Simulation summary

[Boltzmann equation in r2SCAN] CuMg2GaS4 (#121): share of the lattice thermal conductivity that is tunnelling between modes at 300 K by the Boltzmann equation in r2SCAN = 2.74 %, ratio of the best direction's lattice thermal conductivity to the worst's at 300 K by the Boltzmann equation in r2SCAN = 1.16, lattice thermal conductivity in its worst direction at 300 K by the Boltzmann equation in r2SCAN = 5.86 W/(m K), mean width of the phonons, as a share of their frequency, at 300 K by the Boltzmann equation in r2SCAN = 2.31 %, mean lattice thermal conductivity in r2SCAN at 300 K = 6.48 W/(m K)
[r2SCAN] Sr2IrO4 (#139), (001)-oriented surface: surface energy = 0.80 J/m2
[r2SCAN+rVV10] ternary skutterudite Ge3Ir2S3 (#148), (0001)-oriented surface: surface energy = 1.38 J/m2
[r2SCAN] NaPt2Se3 (P63mc): lattice thermal conductivity in its best direction at 300 K by the Boltzmann equation in r2SCAN = 3.80 W/(m K)
[optB86b-vdW] PdSe2 (#205): magnetic moment = 0.00 μB/atom
[Boltzmann equation in r2SCAN] orthorhombic NdFeO3 (remark: without scattering by spins): ratio of the best direction's lattice thermal conductivity to the worst's at 300 K by the Boltzmann equation in r2SCAN = 1.30, lattice thermal conductivity in its worst direction at 300 K by the Boltzmann equation in r2SCAN = 4.43 W/(m K), mean lattice thermal conductivity in r2SCAN at 300 K = 5.31 W/(m K)
[r2SCAN] Y2MgTe4 (Fd-3m): lattice thermal conductivity along a at 300 K by the Boltzmann equation in r2SCAN = 3.87 W/(m K), lattice thermal conductivity along b at 300 K by the Boltzmann equation in r2SCAN = 3.87 W/(m K), lattice thermal conductivity along c at 300 K by the Boltzmann equation in r2SCAN = 3.87 W/(m K), free path beyond which half of the heat is carried at 300 K by the Boltzmann equation in r2SCAN = 123.5 nm, mean lattice thermal conductivity with one isotope of each element at 300 K by the Boltzmann equation in r2SCAN = 3.93 W/(m K), share of the heat-carrying phonons' scattering that is by four-phonon collisions at 300 K by the Boltzmann equation in r2SCAN = 11.5 %
[HSE06] Ca2GaPN4 (#31): volume = 13.1 Å³/atom
[an optimally tuned hybrid (PBE-based)] RbEr2CuS4 (#63) (remark: 4f levels left out): calculated excess of the least direct gap over the band gap, by the optimally tuned hybrid = 0.17 eV, tuned share of exact exchange at short range = 34.1 %, spread of the Wannier function that it's tuned on = 2.26 Å²
[Boltzmann equation in r2SCAN+rVV10, with S's mass set to 127.6] Cs2Cu2ZrS4 (#21), temperature: 300, mass of: S, mass: 127.6: mean lattice thermal conductivity at 300 K by the Boltzmann equation in r2SCAN, with one element's mass changed = 1.10 W/(m K), lattice thermal conductivity in its best direction at 300 K by the Boltzmann equation in r2SCAN, with one element's mass changed = 1.28 W/(m K), lattice thermal conductivity in its worst direction at 300 K by the Boltzmann equation in r2SCAN, with one element's mass changed = 0.77 W/(m K), ratio of the best direction's lattice thermal conductivity to the worst's at 300 K by the Boltzmann equation in r2SCAN, with one element's mass changed = 1.66, mean lattice thermal conductivity with one isotope of each element at 300 K by the Boltzmann equation in r2SCAN, with one element's mass changed = 1.11 W/(m K), mean width of the phonons, as a share of their frequency, at 300 K by the Boltzmann equation in r2SCAN, with one element's mass changed = 3.23 %
[HSE06] In2SnSe4 (#12): calculated band gap = 0.14 eV
[r2SCAN] CaGaP (Pnma): shear modulus = 37 GPa, Young's modulus = 91 GPa